Calculated properties

formula & symmetry & theory & result \\
\hline
monoclinic Na$_2$LiCrF$_6$ & P2$_1$/c & r2SCAN+U & depth of the opposite-spin VBM below the overall VBM 2.38 eV; energy separation between the spin-up and spin-down conduction band minima 0.77 eV \\
tetragonal Ni$_2$PtSb & P4/mmm & r2SCAN meta-GGA & magnitude of the Ni spin magnetic moment with spin-orbit coupling 0.18 μB \\
tetragonal LaMgPdSi$_2$ & I$\bar{4}$m2 & r2SCAN meta-GGA & EFG V$_{zz}$ (La) 4.03 ×10²¹ V/m²; quadrupole asymmetry parameter for lanthanum 0.00; La NQCC (absolute value) 20.1 MHz; position of the highest-frequency peak in the lanthanum NQR spectrum 4.30 MHz; EFG V$_{zz}$ (Mg) -0.47 ×10²¹ V/m²; quadrupole asymmetry parameter for magnesium 0.00 \\
tetragonal CaYSe$_2$F & P4/nmm & r2SCAN + spin-orbit coupling & r²SCAN bandgap including SOC 0.13 eV \\
NiPtSn & P21/m & r2SCAN meta-GGA & Drude plasma frequency 4.39 eV; rms electron group velocity at E$_F$ 4.54 ×10⁵ m/s; ρ$_{0λ}$ product 12.7 ×10⁻¹⁶ Ω m²; minimum plasma energy ħω_p 4.13 eV; plasma frequency along the direction where it is highest 4.75 eV; ρ$_{0λ}$ along the best axis 11.6 ×10⁻¹⁶ Ω m² \\
monoclinic FrAlP$_2$S$_7$ & C2 & r2SCAN+rVV10 & m$_e$* (DOS) 4.5 m₀; effective density of states in the conduction band at 300 K 2.4e+20 cm⁻³; spacing of the two lowest CBs 0.20 eV; effective mass of holes 3.1 m₀; hole DOS mass m$_{dh}$ 4.2 m₀; VB effective density of states at 300 K 2.1e+20 cm⁻³ \\
tetragonal La$_2$Pd$_4$Ge$_3$Bi & P$\bar{4}$m2 & r2SCAN meta-GGA & mean Bader charge on lanthanum atoms 1.62 e; mean Bader charge on palladium atoms -0.73 e; mean Bader charge on germanium atoms -0.13 e; mean Bader charge on bismuth atoms 0.06 e \\
La2Zn4GaAl3 & P-4m2 & r2SCAN meta-GGA & B$_0$ 77 GPa \\